Simulation summary

| Formula | Space group | System | Method | Remark | Result | measured |
|---|---|---|---|---|---|---|
| black P | - | +3% shear strain between [100] and [001] | optPBE-vdW | doubtful: the gap is so narrow that the bands may be crossed or inverted | calculated smallest direct gap 0.073 eV | unstrained P (A17, Cmce): band gap 0.3 eV |
| CsGdO2 | P63/mmc | - | PBEsol | - | lowest optical phonon at the zone centre (negative if imaginary) 34.61 cm⁻¹ | - |
| ordered AlAs0.8Sb0.2 | R3m | - | PBEsol | - | elastic constant C13 35.68 GPa; elastic constant C33 132.6 GPa; elastic constant C44 32.09 GPa; Poisson's ratio (Hill average) 0.269; Vickers hardness (empirical estimate) 5.539 GPa; longitudinal speed of sound in a polycrystal 5.496 km/s | - |
| lanthanum zirconium bismuth oxide (LaZrBiO6) | P312 | - | PBEsol | - | bulk modulus 122 GPa | - |
| intermetallic In2Sc2Zr | I4/mmm | - | PBEsol | - | volume 22.6 Å³/atom | - |
| lithium nitride (LiN3) | I4/mcm | - | optPBE-vdW | - | hole mass (harmonic mean over directions) 1.375 m_e | - |
| intermetallic HfTaZn2 | P4/mmm | - | PET-OMat-S (machine-learned potential) | - | energy of formation -0.06 eV/atom | - |
| titanium niobium silicide (TiNbSi) | I4mm | - | MACE-MPA-0 (machine-learned potential) | without LO-TO splitting | top optical phonon 279 cm-1 | - |